Compound; Space group; System; Method; Remark; Result
silicon-rich hydrogenated amorphous silicon nitride (SiN:H) with 13% H (modelled as Si52N56H16); -; reaction Si-H + HBr → Si-Br + H2 of one molecule with one Si-H bond, at one 1.5 Å bond picked for a low transition state and for a low product, with the attacked Si bonded to 1 H, 2 N and 1 Si, and the leaving H to 1 Si; transition-state theory on r2SCAN+rVV10; "not checked against measurements; the glass is a bond-switching model; may be several orders of magnitude too high; no tunnelling or back reaction"; "log10(k/s⁻¹) at 25 °C, with the molecule already next to the bond 8.3; log10 per-bond rate (s⁻¹, equilibrated with 1 bar of gas, 25 °C) 5.9"
polar o-Hf₀.₅Zr₀.₅O₂ co-doped on the cation sublattice with Ba (6.25%) and W (6.25%); -; fully relaxed, single Hf₁₄Zr₁₄Ba₂W₂O₆₄ SQS; DFT (PBEsol); not checked against measurements; ⟨ε_∞⟩ 5.46
gaseous As(NCO)3; -; name: tris(isocyanato)arsine; G0W0@ωB97X-D3(BJ)//ωB97X-D3(BJ); -; "electron binding energy of occupied level 7, numbered downward from the highest with degenerate levels taken together 14.1 eV; electron binding energy of occupied level 8, numbered downward from the highest with degenerate levels taken together 16.2 eV; electron binding energy of occupied level 9, numbered downward from the highest with degenerate levels taken together 16.6 eV; electron binding energy of occupied level 10, numbered downward from the highest with degenerate levels taken together 17.6 eV; electron binding energy of occupied level 11, numbered downward from the highest with degenerate levels taken together 18.0 eV; electron binding energy of occupied level 12, numbered downward from the highest with degenerate levels taken together 18.6 eV"
shorted capacitor of wurtzite Al0.67Sc0.33N (0001) on Pt(111) and under Ti(0001); -; 8 cation planes thick, ordered alloy with zigzag chains of the rarer cation, fcc Pt and hcp Ti strained to fit the film, single domain; r2SCAN+rVV10; "not checked against measurements; an electrode reconstructed; an interface reacted; such voltages were far off in lab checks, mostly with the wrong sign"; built-in potential at zero displacement field (top minus bottom electron barrier) -0.88 V
thermal Ru ALD (Ru(cymene)(CHD) + H₂) on Ru(101̄5); -; doses: 10 Pa for 2 s then 100 Pa for 10 s, with 5 s purges, chd: 1,3-cyclohexadiene, cymene: p-cymene; a mean-field microkinetic model on r2SCAN+rVV10//rev-vdW-DF2 (worse than guessing on published processes); "this model missed its lab check; every site acts as a step edge in the model; the precursor already loosens a ligand as it lands; the model has no sink for the precursor's carbon, so any that stays limits growth; self-limited growth, with solid C favoured; not yet steady"; "net growth per cycle (GPC) of Ru at 200 °C 2.4 atoms/nm²; net growth per cycle (GPC) of Ru at 300 °C 5.5 atoms/nm²; net growth per cycle (GPC) of Ru at 400 °C 7.1 atoms/nm²"
amorphous phase of GeSe; -; reaction Ge-Se + CH3OH → Ge-OCH3 + H-Se of one molecule with one Ge-Se bond, breaking one 2.36 Å bond, chosen for its low saddle-point energy, between an attacked Ge with 4 Se ligands and a leaving Se linking 2 Ge at an angle of 97°; r2SCAN+rVV10; "this method missed its lab check on reaction energies; a learned potential made the glass"; "Δ_rG at 25 °C and gas partial pressures of 1 bar each 0.84 eV; Δ_rG at 400 °C and gas partial pressures of 1 bar each 1.45 eV; Δ_rG at 900 °C and gas partial pressures of 1 bar each 2.19 eV"
adsorbate-free Co(0001) surface; -; ordered monolayer of the phosphonic acid C10H6F17O3P (R-PO(OH)2 → RPO3* + H2, R = 1H,1H,2H,2H-perfluorodecyl), packing density 2.72 molecules/nm², 1 per supercell; optB88-vdW on rev-vdW-DF2 geometries; "not checked against measurements; uncertain by about 0.2 μB"; adsorption-induced change in the spin magnetic moment of the ferromagnetic slab 0.0 μB per molecule
amorphous oxide of In and Zn in the atomic ratio 5:1; -; "In atom (bonded to 5 O; 3.94 Å from the defect) at an O vacancy (charge +2; the missing O was bonded to 4 In; nearest metals In at 2.1 Å, In at 2.4 Å, In at 2.6 Å, In at 3.1 Å and In at 3.1 Å)"; HSE06 on r2SCAN geometries; "such values missed their lab check, which had only other elements; a learned potential made the glass"; ¹¹⁵In NMR quadrupolar coupling parameter C_Q -209 MHz
an O vacancy near the interface of SiO2 on relaxed Si0.25Ge0.75(001); -; 5.4 Å into the amorphous SiO2 from interface 1, total charge 0, reaction: Si-Si + H2 → Si-H + H-Si; HSE06 + transition-state theory with a kT/h prefactor; "one path at one site in one model; not checked against measurements"; "log₁₀ of the forward reaction rate (s⁻¹) including zero-point energy at 125 °C -14.9; log₁₀ of the forward reaction rate (s⁻¹) including zero-point energy at 400 °C -3.3; decadic logarithm of the ZPVE-corrected rate constant of the reverse reaction in s⁻¹ at 125 °C -27.3; decadic logarithm of the ZPVE-corrected rate constant of the reverse reaction in s⁻¹ at 400 °C -10.6"
Mo3Si; Pm-3n; free-standing 0.92 nm thick (100) film, 7 atomic layers, both faces Mo/Si-terminated, 300 K, current along the less conductive in-plane <100> axis; PBEsol on rescaled r2SCAN geometries; not checked against measurements; "ballistic electrical conductance per unit width with a rigid -0.2 eV shift of the Fermi level 6.88 G₀/nm; ballistic electrical conductance per unit width with a rigid -0.1 eV shift of the Fermi level 8.03 G₀/nm; ballistic electrical conductance per unit width with a rigid +0.1 eV shift of the Fermi level 8.71 G₀/nm; ballistic electrical conductance per unit width with a rigid +0.2 eV shift of the Fermi level 8.41 G₀/nm"
H₂O(ads) on Ir(111) (1.9 CH3C5H4/nm² preadsorbed); -; supercell area of 1.61 nm²; rev-vdW-DF2; this method missed its lab check on clean surfaces; surface binding energy of the adsorbate, E_b (negative if bound) -0.43 eV
low-cristobalite SiO₂(101) (single-silanol coverage: 4.9 nm⁻²); -; band of the antisymmetric Si-O stretch of O bonded to two Si (one mode per cell) at the reacting site before the step O-SiMe3* + AlCl3 → O-AlCl2* + SiMe3Cl (earlier: SiMe3(NMe2) binds at O-H and loses NMe2 as HNMe2), 1.6 nm² surface cell; r2SCAN+rVV10; -; "average length of the bonds undergoing the stretching vibration 1.626 Å; k_∥ (Cartesian, interatomic, along the bond) 25.6 eV/Å²"
amorphous indium gallium zinc oxide with an atomic ratio of In:Ga:Zn = 3:1:2; -; "O atom (bonded to 2 In and 1 Ga; 3.33 Å from the defect) at an O vacancy with one H 2.8 Å away (charge -1; as H on metal; the missing O was bonded to 1 In, 1 Ga and 2 Zn; the metals nearest to the vacant site are Ga at 1.5 Å, In at 1.8 Å, Zn at 2.7 Å, Zn at 2.9 Å and Zn at 3.0 Å)"; DFT (r2SCAN); "not checked against measurements; a learned potential made the glass; it may ionize in a larger cell; metals trap two of the electrons, and in HSE06 such forms are almost never as stable as charge +1; without the cell's charged background, about 0.2 eV higher per unit of positive charge; with the core hole its sign may differ"; "initial-state O 1s core-level binding energy shift relative to the O average in the defect-free film -0.79 eV; initial-state O 1s core-level binding energy shift relative to the same atom in the defect-free structure -0.50 eV"
Ga on As's site near the interface of Al2O3 on cation-terminated In0.5Ga0.5As(001); -; 8.0 Å into the In0.5Ga0.5As from interface 1, the upper cation-terminated (001) face of In0.5Ga0.5As against Al2O3, at a site bonded to 2 Ga + 2 In; DFT (r2SCAN); "one site in one model; shallow levels aren't counted"; charge state stable throughout the band gap of In₀.₅Ga₀.₅As 0.00 e
monoclinic HfO₂; -; interstitial Li atom complexed with Si incorporated on the Hf sublattice, charge +1, atom: O with 1 Si at 1.80 Å, 1 Li at 1.99 Å and 2 Hf at 2.30 to 2.34 Å, 1.8 Å from the defect; r2SCAN ΔSCF; such values missed their lab check; "O 1s core-level shift relative to the same site in the perfect crystal 0.56 eV; O 1s core-level binding energy shift relative to the average over O sites in the perfect crystal 0.31 eV; initial-state term of ΔE_B(O 1s) (defective minus perfect crystal, same site) 0.45 eV; screening contribution to the O 1s binding-energy shift with respect to the corresponding site in the pristine crystal 0.11 eV"
β-Si₃N₄(0001) with surface group densities of 6.0 nm⁻² for OH and 6.0 nm⁻² for NH; -; "etch step (*N)2SiF2 + HF(g) → (*N)SiF3 + *NH (HF breaking the Si-N back bond; once the site has reacted with 1 HF; the site also has a dative bond to *NH2), cell area 1.50 nm²"; r2SCAN+rVV10; "the saddle covers only part of the step; the surface is metastable, as it has a lower form"; "zero-point energy term ΔZPE in the reaction barrier from the adsorbed state -0.07 eV; zero-point energy correction to the TS energy with respect to the isolated reactants 0.01 eV"
reaction Ta(NH3)Cp(CO)3* → Ta(NH3)Cp(CO)2* + CO* on N-terminated ε-TaN(10-11); -; -; harmonic transition-state theory on optB88-vdW//rev-vdW-DF2; "the same calculation in rev-vdW-DF2 missed its lab check on barriers; a bond is so stretched that an adsorbate may be little more than its pieces; a pose with a barely broken bond is lower; the barrier may be too low, as DFT didn't follow the whole path"; log10 of the reverse rate constant in s⁻¹ at 300 °C, per site at unit coverages -2.2
clean monoclinic ZrO₂(1̄11) surface; -; "C atom (bonded to 2 H, O and C; one of 4 alike) of intact adsorbed Si(OEt)4, coverage 0.75 × 10¹⁴ cm⁻²"; HSE06 ΔSCF on r2SCAN+rVV10 geometries; not checked against measurements; C 1s core-level shift (CLS) vs. gas-phase TEOS C bonded to 2 H, O and C -0.30 eV
bond-cleaving attack of HF, accompanied by H₃PO₄, on the Si–N bond of the Si3N4 cluster model Si(NH₂)F₂-N(SiH₃)₂ in water; -; with 3 extra water molecules treated explicitly, 1 mol L⁻¹ preassembled etchant, via an associative pathway; r2SCAN-D4/SMD//B3LYP-D4; "this method missed its lab check; another of the molecules may react from a side branch more easily; rough, as its top isn't a saddle; ωB97M-V's Si-N barriers are far below those from measured etch rates"; "activation free energy at 25 °C (largest rise from the reactants or any earlier minimum) 27.2 kJ mol⁻¹; log10(k_Eyring/s⁻¹) per bond at 25 °C with 1 mol/L pre-associated etchant 8.0"
ordered Hf₀.₅Zr₀.₅O₂; Pc; Ti incorporated on the Hf sublattice complexed with Al incorporated on the Hf sublattice, polar orthorhombic phase, Hf and Zr in alternate (001) planes, charge -2, spin 1/2, about C1 symmetry, nucleus: O with 1 Ti at 2.07 Å, 1 Zr at 2.10 Å and 1 Hf at 2.13 Å, 2.07 Å from the atom with the most spin; r2SCAN on HSE06 geometries; -; "e²qQ/h for ¹⁷O 1.75 MHz; net unpaired spin inside the atomic Voronoi polyhedron 0.016 electrons"
HfO2/SiO2 on Si(001); -; "O atom (bonded to 2 Si at 1.64 to 1.65 Å with an angle of 144°; 3.6 Å from the defect's centre; 2.4 Å into the amorphous SiO2 from the Si/SiO2 interface at the channel's lower face) at an O vacancy (charge 0; 0.2 Å into the Si from the Si/SiO2 interface at the channel's lower face) in a stack"; PBEsol ΔSCF on HSE06 geometries; "atoms' shifts narrowly missed their lab check; one small model of the interface"; "O 1s CLS vs. the average BE in the interior of the defect-free a-SiO₂ layer atop the channel 0.07 eV; initial-state effect on the O 1s core-level shift relative to the mean O 1s line of pristine amorphous SiO₂ on the channel's upper face 0.21 eV; final-state part of the O 1s CLS referenced to the defect-free amorphous SiO₂ mean line on the channel's upper face -0.14 eV"
amorphous indium gallium zinc oxide with an atomic ratio of In:Ga:Zn = 1:1:4; -; "O atom (bonded to 2 In and 2 Zn; to 2 In and 1 Zn without the defect; 3.46 Å from the defect) at an O vacancy with one H 3.8 Å away (charge -1; as H on metal; the missing O was bonded to 1 In, 1 Ga and 2 Zn; the metals nearest to the vacant site are Zn at 1.6 Å, In at 1.6 Å, Zn at 2.1 Å, Zn at 2.4 Å and Ga at 2.9 Å)"; HSE06 on r2SCAN geometries; "such values missed their lab check; a learned potential made the glass; it may ionize in a larger cell; metals trap two of the electrons, and in HSE06 such forms are almost never as stable as charge +1; the sign means little, as η is near 1"; ¹⁷O quadrupole coupling C_Q (eQV_zz/h) 1.53 MHz
zircon-type ZrSiO₄; -; P incorporated on the Si sublattice, +1 charge state, point group D2d; DFT (r2SCAN); -; "average P–O bond length over 4 bonds to the defect P 1.539 Å; net spin magnetic moment 0 μB"
oxygen interstitial close to the amorphous Al₂O₃/amorphous SiO₂ interface; -; 2.6 Å into the amorphous Al2O3 from interface 1, bonded to 1 Al + 1 Si at charge +1, bonded to 1 Al + 1 Si at charge -2, Fermi level at the VBM of amorphous Al2O3, against O2 molecules; DFT (r2SCAN); "one site in one model; the defect moves or rebonds away from this site; not checked against measurements"; "E_f (q = +1) 1.26 eV; E_f (q = 0) 1.49 eV"
pristine AlN(101̄0); -; ordered monolayer of the alcohol C8H18O (R-OH → RO* + H*, R = octyl, H* on a surface anion); r2SCAN+rVV10 on rev-vdW-DF2 geometries; "not checked against measurements; a small difference, which magnifies errors"; "ΔE per added molecule (2.59 → 3.24 molecules/nm², ΔE < 0 favorable) -3.9 eV; ΔE per added molecule (3.24 → 4.32 molecules/nm², ΔE < 0 favorable) -3.9 eV"
amorphous Ga-Zn oxide (Ga:Zn = 2:1); -; "O atom (of a hydroxyl; neighbours Ga at 1.93 Å (which has 5 O), Zn at 2.08 Å (5 O), Zn at 2.16 Å (5 O); H at 0.973 Å; 0.97 Å from the defect) at interstitial H (charge +1; as a hydroxyl; nearest metals Zn at 2.4 Å, Ga at 2.4 Å, Ga at 2.5 Å, Zn at 2.6 Å and Ga at 2.7 Å), 1 eV broadening, energy scale calibrated to ZnO's measured peak"; r2SCAN with a full core hole; "such values missed their lab check; a learned potential made the glass"; "oxygen K-edge XAS onset (0.25 Mb cross-section threshold) 534.39 eV; centre of gravity of the oxygen K-edge X-ray absorption spectrum over 528–548 eV 539.31 eV; position of the 1st of 2 absorption peaks at the O K edge 536.4 eV; O K-edge absorption peak energy (2nd of 2 peaks) 540.1 eV"
Si₀.₂₅Ge₀.₇₅(001)(2×1) with chemisorbed H on all spectator sites; -; band of the symmetric B-H stretch of BH2 bonded to two Si (one mode per cell) at the reacting site after the step B2H6(g) → BH3* + BH3(g) (at the two atoms of one dimer (bare Si and bare Si)), 2.5 nm² surface cell; r2SCAN+rVV10; the product may have lower forms; "wave number (harmonic) 2510 cm^-1; Morse-corrected vibrational frequency 2406 cm^-1; harmonic vibrational frequency upon H-to-D isotopic substitution 1813 cm^-1"
orthorhombic ZrSi₂; Cmcm; suspended 0.93 nm diameter [001]-oriented nanowire, 15-atom Zr₅Si₁₀ repeat unit, axial transport at 300 K; DFT (r2SCAN); "not checked against measurements; partly reconstructed from the ideal cut; magnetic here, unlike the bulk, perhaps spuriously; very sensitive to the Fermi level"; "ballistic conductance G_b with E_F shifted by -0.2 eV 3.42 G₀; ballistic conductance G_b with E_F shifted by -0.1 eV 3.19 G₀; ballistic conductance G_b with E_F shifted by +0.1 eV 2.52 G₀; ballistic conductance G_b with E_F shifted by +0.2 eV 4.68 G₀"
dissociation of adsorbed SiCl₂CH₂CHCH₂ into adsorbed SiClCH₂CHCH₂ and Cl on Ni/Si-terminated NiSi(010) (b < a < c setting); -; -; r2SCAN+rVV10//rev-vdW-DF2; the same calculation in rev-vdW-DF2 missed its lab check; barrier height from the adsorbed reactant to the transition state 0.37 eV
amorphous oxide of Ga and Zn in the atomic ratio 5:1; -; "O atom (bonded to 3 Ga; 2.60 Å from the defect) at interstitial H (charge -1; as H on metal; nearest metals Ga at 1.5 Å, Ga at 2.5 Å, Ga at 2.8 Å, Ga at 2.9 Å and Ga at 2.9 Å)"; LAK on r2SCAN geometries; "such values missed their lab check; a learned potential made the glass; usually not the lowest form at this charge; includes a lasting rearrangement of the glass"; ¹⁷O quadrupole coupling C_Q (eQV_zz/h) 5.96 MHz
dissociation of adsorbed Rh(CH₂CHCH₂)(CO)₂ into adsorbed Rh(CH₂CHCH)(CO)₂ and adsorbed H on the Si-terminated (011) surface of MnP-type RhSi (b < a < c setting) precovered with 7.6 I per nm²; -; supercell area of 1.58 nm²; r2SCAN+rVV10//rev-vdW-DF2; "the same calculation in rev-vdW-DF2 missed its lab check on clean surfaces' barriers; the layer rearranges into a higher form than its reference, and a lower one may exist; only an estimate, as no saddle converged; it binds differently on the clean surface"; transition-state energy relative to that on the clean surface, both referenced to the gas phase 4.06 eV
ZnO (hexagonal, P63mc) with 2.78% Re occupancy on the Zn site (1.2×10²¹ cm⁻³); -; periodic array of neutral dopants, undoped r2SCAN lattice, site symmetry 1, no SOC; TASK on r2SCAN geometries; "not checked against measurements; another form is close in energy, and other methods may prefer it"; "calculated mean energy of the second-lowest majority-spin Re d gap level relative to the VBM 1.18 eV; calculated bottom of the second-lowest majority-spin Re d level in the gap (above the valence band edge) 0.78 eV; calculated top of the second-lowest majority-spin Re d level in the gap (above the valence band edge) 1.33 eV; filling of the second-lowest spin-majority Re d state in the bandgap 100 %; share on Re of the second-lowest majority-spin Re d level in the gap 55 %"